DFT results

Compound; Symmetry; Theory; Result
Al₂InNP₂; Pm, no. 6; DFT-r2SCAN; "mean distance from In to its nearest neighbour 2.215 Å; mean distance from Al to its nearest neighbour 2.042 Å"
In₃NP₂; Pm, no. 6; DFT-r2SCAN; mean distance from In to its nearest neighbour 2.258 Å
Al₅InN₂P₄; Pm, no. 6; DFT-r2SCAN; "mean distance from In to its nearest neighbour 2.230 Å; mean distance from Al to its nearest neighbour 2.017 Å"
InGaNAs; Pm; DFT-PBE; "mean distance from In to its nearest neighbour 2.231 Å; mean distance from Ga to its nearest neighbour 1.997 Å"